DFT results

At the the Boltzmann equation for a metal (on r²SCAN's electron-phonon coupling, with PBEsol's spin-orbit correction) level, ScHf₂N₃ (Immm) (spin-orbit: if heavy) shows a phonon-limited resistivity at 300 K of 12.22 μΩ cm, a phonon-limited resistivity at 300 K along the best direction in r2SCAN, with any correction for spin-orbit coupling of 11.36 μΩ cm, a ratio of the highest to the lowest resistivity by direction in r2SCAN, with any correction for spin-orbit coupling of 1.25, a mean free path of electrons at 300 K in r2SCAN, with any correction for spin-orbit coupling of 7.9 nm, a Drude lifetime of the electrons at 300 K in r2SCAN, with any correction for spin-orbit coupling of 7.4 fs and a resistivity at 300 K of a square wire 8 nm wide in r2SCAN, with any correction for spin-orbit coupling of 19.3 μΩ cm.

At the the Boltzmann equation for a metal (on r²SCAN's electron-phonon coupling, with PBEsol's spin-orbit correction) level, CaHf₃N₄ (R3̄m) (spin-orbit: if heavy) shows a phonon-limited resistivity at 300 K of 33.17 μΩ cm, a phonon-limited resistivity at 300 K along the best direction in r2SCAN, with any correction for spin-orbit coupling of 31.46 μΩ cm, a ratio of the highest to the lowest resistivity by direction in r2SCAN, with any correction for spin-orbit coupling of 1.18, a mean free path of electrons at 300 K in r2SCAN, with any correction for spin-orbit coupling of 5.7 nm, a Drude lifetime of the electrons at 300 K in r2SCAN, with any correction for spin-orbit coupling of 6.0 fs and a resistivity at 300 K of a square wire 8 nm wide in r2SCAN, with any correction for spin-orbit coupling of 46.9 μΩ cm.

According to phonons alone in r²SCAN, at 300 K, La4ON2 (I4/mmm) (spin-orbit: if heavy) has a phonon-limited resistivity at 300 K of 38.76 μΩ cm and a mean free path of electrons at 300 K in r2SCAN, with any correction for spin-orbit coupling of 4.2 nm.

At the phonons alone in r²SCAN, at 300 K level, Y₂MgZn₃ (P3̄m1) (spin-orbit: if heavy) shows a phonon-limited resistivity at 300 K of 33.92 μΩ cm and a mean free path of electrons at 300 K in r2SCAN, with any correction for spin-orbit coupling of 4.1 nm.

At the phonons alone in r²SCAN, at 300 K level, Sc₃Mg₂Tc (P3̄m1) (spin-orbit: if heavy) shows a phonon-limited resistivity at 300 K of 44.52 μΩ cm and a mean free path of electrons at 300 K in r2SCAN, with any correction for spin-orbit coupling of 4.8 nm.

According to phonons alone in r²SCAN, at 300 K, Ca₄RhIn (F4̄3m) (spin-orbit: if heavy) has a phonon-limited resistivity at 300 K of 84.87 μΩ cm and a mean free path of electrons at 300 K in r2SCAN, with any correction for spin-orbit coupling of 4.9 nm.

According to the Boltzmann equation for a metal (on r²SCAN's electron-phonon coupling, with PBEsol's spin-orbit correction), Pt₃Cu₄Zn (Pmmm) (spin-orbit: if heavy) has a phonon-limited resistivity at 300 K of 6.83 μΩ cm, a phonon-limited resistivity at 300 K along the best direction in r2SCAN, with any correction for spin-orbit coupling of 5.96 μΩ cm, a ratio of the highest to the lowest resistivity by direction in r2SCAN, with any correction for spin-orbit coupling of 1.39, a mean free path of electrons at 300 K in r2SCAN, with any correction for spin-orbit coupling of 17.7 nm, a Drude lifetime of the electrons at 300 K in r2SCAN, with any correction for spin-orbit coupling of 23.5 fs and a resistivity at 300 K of a square wire 8 nm wide in r2SCAN, with any correction for spin-orbit coupling of 19.0 μΩ cm.

According to phonons alone in r²SCAN, at 300 K, LaRu₂C₂ (I4/mmm) (spin-orbit: if heavy) has a phonon-limited resistivity at 300 K of 40.64 μΩ cm and a mean free path of electrons at 300 K in r2SCAN, with any correction for spin-orbit coupling of 4.0 nm.

At the the Boltzmann equation for a metal (on r²SCAN's electron-phonon coupling, with PBEsol's spin-orbit correction) level, Sc₄SbS₂ (C2/m) (spin-orbit: if heavy) shows a phonon-limited resistivity at 300 K of 62.59 μΩ cm, a phonon-limited resistivity at 300 K along the best direction in r2SCAN, with any correction for spin-orbit coupling of 52.07 μΩ cm, a ratio of the highest to the lowest resistivity by direction in r2SCAN, with any correction for spin-orbit coupling of 1.58, a mean free path of electrons at 300 K in r2SCAN, with any correction for spin-orbit coupling of 4.6 nm, a Drude lifetime of the electrons at 300 K in r2SCAN, with any correction for spin-orbit coupling of 13.3 fs and a resistivity at 300 K of a square wire 8 nm wide in r2SCAN, with any correction for spin-orbit coupling of 81.2 μΩ cm.

At the the Boltzmann equation for a metal (on r²SCAN's electron-phonon coupling, with PBEsol's spin-orbit correction) level, hafnium disilicide (Fddd) (spin-orbit: if heavy) shows a phonon-limited resistivity at 300 K of 11.91 μΩ cm, a phonon-limited resistivity at 300 K along the best direction in r2SCAN, with any correction for spin-orbit coupling of 10.66 μΩ cm, a ratio of the highest to the lowest resistivity by direction in r2SCAN, with any correction for spin-orbit coupling of 1.20, a mean free path of electrons at 300 K of 11.6 nm, a Drude lifetime of the electrons at 300 K in r2SCAN, with any correction for spin-orbit coupling of 12.1 fs and a resistivity at 300 K of a square wire 8 nm wide in r2SCAN, with any correction for spin-orbit coupling of 22.0 μΩ cm. Experiment gives HfSi2 (Cmcm) a resistivity of 45 μΩ cm.

According to phonons alone in r²SCAN, at 300 K, Sr₂ZnAl₇ (P4mm) (spin-orbit: if heavy) has a phonon-limited resistivity at 300 K of 16.60 μΩ cm and a mean free path of electrons at 300 K in r2SCAN, with any correction for spin-orbit coupling of 16.0 nm.

According to phonons alone in PBEsol, with the spins held in order, at 300 K, Cu₂MnTe₃ (Imm2) has a phonon-limited resistivity at 300 K of 51.66 μΩ cm and a phonon-limited mean free path of electrons at 300 K of 3.97 nm.